Simulation summary

Formula & System & Functional & Remark & Result \\
\hline
hydroxylated α-Al2O3(1-102), with 4.1 terminal OH and 4.1 bridging OH per nm², after replacing 8.2 OH per nm² by F & removal of one surface atom as AlF3(g), surface unit cell of 1.22 nm² & r²SCAN+rVV10 & not checked against measurements; a rebuilt layer, which a real surface needn't reach; an upper bound; the starting surface has a lower form & ΔE$_{rem}$ (minimum over sites found, any ligands supplied by the surface) 5.20 eV \\
reaction TiCpCl3* → TiCpCl2* + Cl* on Al-terminated Al3Ti(110) precovered with 2.9 CH3CH(CH2)CH3 per nm² & 1.4 nm² surface supercell & r²SCAN+rVV10//rev-vdW-DF2 & the same calculation in rev-vdW-DF2 missed its lab check on clean surfaces' barriers; the layer rearranges into a higher form than its reference, and a lower one may exist; the search may have missed a lower arrangement of the layer; it binds differently on the clean surface & change in transition-state energy from the clean surface, with both energies relative to the gas -0.03 eV \\
polar orthorhombic (Pca21) Hf0.25Zr0.75O2 with Ti on 3.12% of the cation sites & stress-free, one quasi-random Zr24Hf7TiO64 cell, uniform polarization reversal with oxygen crossing the cation planes, through Pbcm & HSE06 on r²SCAN+rVV10 geometries & not checked against measurements & ferroelectric switching barrier 164.6 meV per formula unit \\
Ce-doped MgZnO$_{2}$ (Pmc2₁) with 3.12% of the Mg sites replaced by Ce (6.6×10²⁰ cm⁻³) & ordered alloy, periodic dopants in charge state q = 0, undoped lattice parameters from r2SCAN, w/o SOC & LAK on r²SCAN geometries & not checked against measurements & mean energy of the second-lowest majority-spin Ce f level in the conduction band (above the valence band edge) 4.90 eV; bottom of the second-lowest majority-spin Ce f level in the conduction band (above the valence band edge) 4.02 eV; top of the second-lowest majority-spin Ce f level in the conduction band (above the valence band edge) 5.74 eV; filling of the second-lowest majority-spin Ce f level in the conduction band 0.0 %; share on Ce of the second-lowest majority-spin Ce f level in the conduction band 82 % \\